DFT results

GaP, Cu replacing Ga (CuGa), charge -1, spin 1/2, about C1 symmetry, nucleus: P with 4 Ga at 2.36 to 2.39 Å, 5.93 Å from the atom with the most spin | hybrid DFT (HSE06) (remark: the isotropic part lacks core polarization) | ³¹P isotropic hyperfine interaction a_iso 29.5 MHz | axial hyperfine parameter b of phosphorus-31 (with A∥ = a + 2b) 12.5 MHz
InP, pair made of C replacing P and C replacing P (CP–CP), charge +1, spin 1/2, about Cs symmetry, nucleus: P with 4 In at 2.54 to 2.60 Å, 2.56 Å from the atom with the most spin, mean of 2 alike | r2SCAN on HSE06 geometries (remark: this charge is never the stable one; the isotropic part lacks core polarization) | ³¹P isotropic hyperfine interaction a_iso 75.7 MHz | axial hyperfine parameter b of phosphorus-31 (with A∥ = a + 2b) 15.5 MHz
4H-SiC [P63mc], pair made of Mg replacing Si and P replacing C (MgSi–PC), 4H polytype, charge +2, spin 3/2, on the quasi-cubic site of C and the quasi-cubic site of Si, about C3v symmetry, nucleus: P with 3 Si at 2.17 Å and 1 Mg at 2.39 Å, part of the defect, 3.18 Å from the atom with the most spin | hybrid DFT (HSE06) (remark: the isotropic part lacks core polarization) | ³¹P isotropic hyperfine interaction a_iso 136 MHz | axial hyperfine parameter b of phosphorus-31 (with A∥ = a + 2b) 26.2 MHz
tetragonal ZrSiO4 [I41/amd], pair made of F replacing O and P replacing Si (FO–PSi), charge +1, spin 1/2, about Cs symmetry, nucleus: P with 3 O at 1.54 Å, part of the defect and with the most spin | PBEsol on HSE06 geometries (remark: this charge is never the stable one; the isotropic part lacks core polarization; in a test radical the isotropic part was over 25% off the all-electron value) | ³¹P isotropic hyperfine interaction a_iso 2296 MHz | axial hyperfine parameter b of phosphorus-31 (with A∥ = a + 2b) 149 MHz